MgPt5P (P4/mmm) | r2SCAN meta-GGA | a-axis length 3.910 Å | cell parameter along the c axis 6.963 Å | density 16.07 g/cm³ | average nearest-neighbour interatomic distance 2.528 Å
niobium vanadium germanide NbV2Ge6 (C222) | r2SCAN meta-GGA | a-axis length 4.872 Å | b-axis length 8.380 Å | cell parameter along the c axis 6.631 Å | density 7.736 g/cm³ | average nearest-neighbour interatomic distance 2.593 Å | shortest center-to-vertex distance in the V coordination polyhedron 2.585 Å
HfS8Se2Sn4 (C2/m) | r2SCAN+D3(BJ) | a-axis length 22.92 Å | b-axis length 3.675 Å | cell parameter along the c axis 8.701 Å | density 4.994 g/cm³ | average nearest-neighbour interatomic distance 2.574 Å | interaxial angle β in the conventional cell 104.3 deg
SiTe2 (I-42d), at 6 GPa | HSE06 hybrid DFT | a-axis length 5.587 Å | cell parameter along the c axis 10.55 Å | density 5.710 g/cm³ | average nearest-neighbour interatomic distance 2.483 Å | average nearest-neighbor distance at the 2-coordinate Te site 2.483 Å [observed: SiTe2 (phase not stated) at ambient pressure: density 4.39 g/cm³]
Al5Sb3Te3 (Pmm2), (001) in-plane biaxial strain of +1.5% | HSE06 hybrid DFT | a-axis length 4.355 Å | b-axis length 13.07 Å | cell parameter along the c axis 6.082 Å | density 4.236 g/cm³ | average nearest-neighbour interatomic distance 2.634 Å | shortest center-to-vertex distance in the Te coordination polyhedron 2.566 Å
Ta-Pd compound Ta3Pd2 (I4/mmm) | r2SCAN meta-GGA | a-axis length 3.289 Å | cell parameter along the c axis 15.49 Å | density 14.98 g/cm³ | average nearest-neighbour interatomic distance 2.746 Å | shortest center-to-vertex distance in the Pd coordination polyhedron 2.717 Å | longest Pd bond length in the first coordination shell 3.289 Å
iron aluminum tin carbide Fe6AlSnC2 (I4/mmm) | r2SCAN meta-GGA | a-axis length 5.438 Å | cell parameter along the c axis 7.686 Å | density 7.375 g/cm³ | average nearest-neighbour interatomic distance 2.081 Å
Co-Ag-In-Bi compound CoAgInBi (Pmn2_1), ε_[100] = -1.5%, uniaxial | r2SCAN meta-GGA | a-axis length 3.268 Å | b-axis length 7.164 Å | cell parameter along the c axis 6.986 Å | density 9.963 g/cm³ | average nearest-neighbour interatomic distance 2.662 Å | shortest center-to-vertex distance in the In coordination polyhedron 2.631 Å
Ni-Ru-Al compound Ni4Ru3Al (Pmmm), (001) in-plane biaxial strain of -1.5% | r2SCAN meta-GGA | a-axis length 3.583 Å | b-axis length 3.584 Å | cell parameter along the c axis 7.391 Å | density 9.885 g/cm³ | average nearest-neighbour interatomic distance 2.534 Å | shortest center-to-vertex distance in the Al coordination polyhedron 2.534 Å
C5MoSi3W (R3m), (0001) in-plane biaxial strain of -1.5% | r2SCAN meta-GGA | a-axis length 3.052 Å | cell parameter along the c axis 41.34 Å | density 6.337 g/cm³ | average nearest-neighbour interatomic distance 1.904 Å | shortest center-to-vertex distance in the Mo coordination polyhedron 2.006 Å | longest Mo bond length in the first coordination shell 2.116 Å
strontium ruthenium zinc oxide Sr2RuZnO6 (I4/m) | r2SCAN meta-GGA | a-axis length 5.521 Å | cell parameter along the c axis 8.013 Å | density 5.951 g/cm³ | average nearest-neighbour interatomic distance 2.062 Å
Hg3S2Se (P63mc), at 2 GPa | r2SCAN meta-GGA | a-axis length 4.207 Å | cell parameter along the c axis 20.70 Å | density 7.799 g/cm³ | average nearest-neighbour interatomic distance 2.562 Å | average nearest-neighbor distance at the 4-coordinate Hg site 2.581 Å